{"compound": "Te-substituted anatase TiO₂ (1 Te on Ti sites per 8 formula units)", "system": "relaxed to zero stress, P4̄2m symmetry, referred to the ideal anatase cell with a ≤ b", "method": "DFT (LDA)", "remark": "not checked against measurements; functionals disagree on whether it's polar; includes local shifts around the defects", "P_ion (formal charges) [μC cm⁻²]": 0.0}
{"compound": "interstitial O in amorphous In-Zn oxide (In:Zn = 1:2)", "system": "at a site where it rests at charge 0 as a peroxide ion, with O bonded to Zn at 2.00 Å, Zn at 2.07 Å, In at 2.24 Å, and O bonded to In at 2.19 Å, In at 2.51 Å", "method": "DD-PBE0", "remark": "a learned potential made the glass; not checked against measurements, and a related check on crystals missed; a single hole may be bound too weakly; one site in one model; a lower form of another sort isn't counted", "(1-/0) level's depth below the conduction band minimum [eV]": 0.31, "(2-/1-) level's depth below the conduction band minimum [eV]": 1.79, "acceptor ionization energy (1-/0) [eV]": 2.51, "(2-/1-) level relative to the valence band maximum [eV]": 1.03}
{"compound": "amorphous InGaZnO₄ quenched at 3 K/ps", "system": "Ga atom (bonded to 4 O; 3.55 Å from the defect) at an O vacancy holding one H (charge -1; as H on metal; the missing O was bonded to 3 In; nearest metals In at 1.6 Å, In at 2.1 Å, In at 2.2 Å, Ga at 2.9 Å and Ga at 3.5 Å)", "method": "DFT-r2SCAN", "remark": "such values missed their lab check; a learned potential made the glass; metals trap two of the electrons, and in HSE06 such forms are almost never as stable as charge +1; the sign means little, as η is near 1", "⁷¹Ga quadrupolar coupling constant C_Q [MHz]": 21.9, "EFG asymmetry parameter η": 0.93}
{"compound": "lanthanum cobalt boride LaCo₂B₂", "space_group": "I4/mmm, #139", "system": "r²SCAN geometry", "method": "HSE06 + Boltzmann transport with a constant mean free path", "remark": "not checked against measurements", "orbital contribution to the transverse MR ratio (3-axis avg., B·λ = 100 T·nm) [%]": 0.62, "orbital contribution to the transverse MR ratio (3-axis avg., B·λ = 1000 T·nm) [%]": 18, "orbital Δρ∥/ρ0 averaged over three axes at Bℓ = 100 T·nm [%]": 0.40, "orbital Δρ∥/ρ0 averaged over three axes at Bℓ = 1000 T·nm [%]": 12}
{"compound": "gaseous Al(C7H13N)Cl2H (C7H13N has SMILES C1CN2CCC1CC2)", "system": "from the crystal with space group P21/c, hypothetical packing copied from the Ga analogue", "method": "rev-vdW-DF2", "dipole moment μ [D]": 7.69, "lowest normal-mode frequency (harmonic) [cm^-1]": 50, "mean r(Al–Cl) [Å]": 2.148, "mean r(Al–N) [Å]": 2.015}
{"compound": "bare ruthenium(0001)", "system": "reaction RuO4 → RuO3* + O* at a full inhibitor layer of 1,2,4-triazole (bound by triazole → C2H3N3*; 3.8 per nm²), less one molecule per cell,, in-plane cell area 1.57 nm²", "method": "rev-vdW-DF2//r2SCAN+rVV10", "remark": "not checked against measurements", "reaction energy from the separated reactants to the adsorbed products [eV]": -4.71}
{"compound": "bare WC(0001), ending in W", "system": "full inhibitor layer of aniline (bound by aniline → C6H6N* + ½ H2), A = 0.88 nm², θ = 3.4 molecules nm⁻²", "method": "r2SCAN+rVV10", "remark": "another form of the layer is likelier", "diameter of the largest hole left once the weakest-bound molecule is removed [Å]": 3.8, "A_vdW/A_surface, with A_vdW the area covered by the molecules' van der Waals spheres": 0.97, "diameter of the largest pinhole in the layer [Å]": 0.6, "mean top-atom height of the adsorbed molecules above the surface [Å]": 4.4}
{"compound": "tetragonal P4mm KNbO₃(001) slab between two Rh-terminated RhAl(001) contacts held at the same potential", "system": "single-domain NbO₂-terminated slab, 17 cation layers thick, CsCl-type RhAl constrained to the slab's in-plane lattice, abrupt contacts", "method": "r2SCAN+rVV10", "remark": "not checked against measurements; the electrode is strained by up to 5.6%; carriers spilled into the film in r2SCAN+rVV10, so barriers and fields reflect a pinned band edge, not the interface", "out-of-plane polarization at the film center normalized to the bulk value [%]": 82}
{"compound": "bimolecular surface reaction of Al(CH₃)₂ and WF₆ adsorbates to Al(CH₃)₂F and WF₅ adsorbates on the (110) face of tungsten", "method": "RPBE//rev-vdW-DF2", "remark": "this method puts whole depositions too far uphill; an adsorbed state has a lower form, perhaps behind a barrier; a bond is so stretched that an adsorbate may be little more than its pieces", "energy of reaction with all species adsorbed separately [eV]": -1.84}
{"compound": "diamond cubic Si", "space_group": "Fd-3m", "system": "In on Si's site next to interstitial Si, charge 0, spin 1/2, about Cs symmetry, nucleus: In with 5 Si at 2.44 to 2.79 Å, part of the defect, 2.52 Å from the atom with the most spin", "method": "r2SCAN on HSE06 geometries", "remark": "probably depends on the cell's size; the isotropic part lacks core polarization; in a test radical the isotropic part was over 25% off the all-electron value", "indium-115 isotropic HFC constant [MHz]": 35.8, "¹¹⁵In dipolar hyperfine coupling T (A∥ = A_iso + 2T) [MHz]": 15.0}
{"compound": "Heusler ScNi₂In", "method": "DFT-r2SCAN", "a [Å]": 6.2221}
{"compound": "the reaction 2 MoOCl4(g) + 14/3 SiH3Cl(g) → MoSi2(s) + MoO2Cl2(g) + 8/3 SiCl4(g) + 7 H2(g)", "method": "ωB97M-V with measured sublimation enthalpies and rev-vdW-DF2's formation energy of the solid", "remark": "this method missed its lab check", "ΔH(298 K) of reaction [eV]": -8.06}
{"compound": "tetragonal ZrO₂:Ti (P42/nmc, Ti at 6.25% of cations)", "system": "epitaxial constraint: polar phase (111), biaxial strain +3%, orientation of lowest energy for this phase, 1 SQS, Zr₃₀Ti₂O₆₄", "method": "DFT-PBEsol", "remark": "not checked against measurements; the tetragonal cell is distorted, and is tetragonal only on average", "shortest pseudocubic lattice parameter [Å]": 5.086, "intermediate edge length of the pseudocubic cell [Å]": 5.112, "longest pseudocubic lattice parameter [Å]": 5.257}
{"compound": "cyclo-C(CH₂)CHCHCHCH adsorbed on Pt(111)", "method": "RPBE//rev-vdW-DF2", "remark": "the same calculation in rev-vdW-DF2 missed its lab check", "chemisorption or physisorption energy (negative if bound) [eV]": -1.54, "ΔEf [CH₄(g)/H₂(g) reference] [eV]": 6.90}
{"compound": "CH₄* on Si-terminated HfSi(210) (cell axes b < c < a)", "method": "rev-vdW-DF2", "remark": "this method missed its lab check on binding energies", "G_ads (harmonic), 10 Pa, 200 °C [eV]": 0.67, "G_ads (harmonic), 10 Pa, 300 °C [eV]": 0.86, "G_ads (harmonic), 10 Pa, 400 °C [eV]": 1.05}
{"compound": "ZrO₂ (polar orthorhombic, Pca2_1) co-doped with La on 3.12% and Y on 3.12% of cation sites, with charge-compensating vacancies on 1.56% of the O sublattice", "system": "no applied stress, one quasirandom Zr₃₀LaYO₆₃ supercell, single-domain homogeneous reversal, Pbcm-mediated, O crossing from one side of the cation planes to the other", "method": "r2SCAN+rVV10", "remark": "this method missed its lab check; real films switch at far lower fields", "intrinsic coercive field from the maximum slope of the switching path, forward [MV/cm]": 14.0, "Ec,int from the path's maximum slope, backward direction [MV/cm]": 14.4}